the reaction CCHCHCHCHC* → CCHCHCCHC* + H* on Rh(111) by harmonic transition-state theory on RPBE//rev-vdW-DF2 -> log10 of the forward rate constant in s⁻¹ (200 °C) 6.7, log10 of the forward rate constant in s⁻¹ (300 °C) 8.0, log10 of the forward rate constant in s⁻¹ (400 °C) 8.9, log10 of the backward rate constant in s⁻¹ (300 °C, per site at unit coverages) 9.0
6-cation-layer free-standing (101̄0) slab of hexagonal wurtzite AlN (P63mc), without adsorbed species by HSE06 on r2SCAN+rVV10 geometries (remark: not checked against measurements; the k-mesh can miss a band edge) -> electron affinity (from the bulk band edge, mean of both faces) 1.04 eV
wurtzite GaN in P63mc, Na on Ga's site, charge -1, spin 1/2, about Cs symmetry, nucleus: Ga with 4 N at 1.94 to 1.96 Å, 3.44 Å from the atom with the most spin, mean of 2 alike by DD-PBE0 on HSE06 geometries (remark: the isotropic part lacks core polarization) -> isotropic ⁶⁹Ga hyperfine coupling a -4.94 MHz, axial ⁶⁹Ga hyperfine coupling b (A∥ = a + 2b) 0.41 MHz
free-standing ZrO₂ slab (parent phase: polar orthorhombic Pca21, orientation: (101), cation layers: 4), c-axis polarization, 37 Å² cell, 3 H₂O added to each surface, 1 H⁺ relocated from the positively poled to the negatively poled surface by PBEsol on r2SCAN+rVV10 geometries (remark: not checked against measurements) -> surface energy (mean of both faces, relative to the crystal and free H2O at 0 K) -0.2 J/m², energy relative to the bulk monoclinic (P21/c) phase and free H2O at 0 K -57.3 meV per cation, energy of the crystal that it was cut from relative to the bulk monoclinic (P21/c) phase 52.3 meV per cation, energy change from the bare film (per cell, taking up H2O, negative if favorable) -8.371 eV
zinc-blende boron nitride, Si_N defect by r2SCAN meta-GGA (remark: this charge state isn't settled) -> distance from the Si atom to its nearest neighbour, B (charge +3) 1.80 Å, displacement of the Si atom from the lattice site (charge +3) 0.09 Å, distance from the Si atom to its nearest neighbour, B (charge +2) 1.87 Å, displacement of the Si atom from the lattice site (charge +2) 0.00 Å, distance from the Si atom to its nearest neighbour, B (charge +1) 1.80 Å, displacement of the Si atom from the lattice site (charge +1) 0.03 Å
*HfHCl → *HfH + *Cl on the Hf/N-terminated HfN(100) facet by optB88-vdW//rev-vdW-DF2 (remark: this method puts whole depositions too far uphill; the program warned about an electronic state) -> reaction energy (each species adsorbed separately) 0.87 eV
AlClF* → AlCl* + F* on the Al-terminated Al₃Ti(110) surface by rev-vdW-DF2 (remark: this method puts whole depositions too far uphill) -> reaction energy (each species adsorbed separately) 0.49 eV
B2 MgAu in Pm3̄m, #221 by r2SCAN + spin-orbit coupling + Boltzmann transport (remark: the same calculation in r2SCAN missed its lab check) -> phonon-limited resistivity at 295 K 7.04 μΩ cm, phonon-limited resistivity at 373 K 8.96 μΩ cm, phonon-limited resistivity at 673 K 16.3 μΩ cm
a-InGaZnO (In:Ga:Zn = 2:1:1), In atom (bonded to 6 O at 2.09 to 2.60 Å), sample 7, generated by quenching, no defect introduced by LAK on r2SCAN geometries (remark: such values missed their lab check, which had only other elements; a learned potential made the glass) -> quadrupole coupling C_Q of ¹¹⁵In -206 MHz
gas-phase DEA reaction CoOI + e⁻ → CoI⁻ + O by PBE0-D3(BJ)//ωB97X-D3(BJ) (remark: not checked against measurements; a ground state's spin is unsure) -> thermochemical threshold energy at 0 K 2.50 eV
amorphous In-Zn oxide (In:Zn = 1:2), Zn atom (bonded to 4 O at 1.91 to 1.98 Å), defect-free, quenched sample 1 by r2SCAN with semicore states (remark: such values missed their lab check; a learned potential made the glass) -> quadrupole coupling C_Q of ⁶⁷Zn 13.9 MHz
gas-phase reaction Zr(NMe2)3(NiPr2) → Zr(NHiPr)(NMe2)3 + propene by r2SCAN-D4//PBE0-D3(BJ) (remark: not checked against measurements) -> reaction enthalpy at 298 K 73.7 kJ/mol